AlEt3 adsorbed on dried amorphous SiO2, with strained, exposed Si and 1.4 free OH per nm², intact molecule, surface coverage 0.69 nm^-2 by ωB97M-V//r2SCAN+rVV10 (remark: the same calculation in r2SCAN+rVV10 missed its lab check; one small patch, and a learned potential made the glass; counts from the monomer, though the vapour can be largely dimers; the surface is metastable, as it has a lower form; at best metastable, as a reacted form is lower in r2SCAN+rVV10) -> adsorption energy (negative if bound) -1.23 eV
NH3 adsorbed on Si(111), with one OH on each top Si atom, coverage 0.87 per nm², intact by RPA+rSE@PBEsol//r2SCAN+rVV10 (remark: not checked against measurements; an idealized termination) -> adsorption energy (negative if bound) -0.73 eV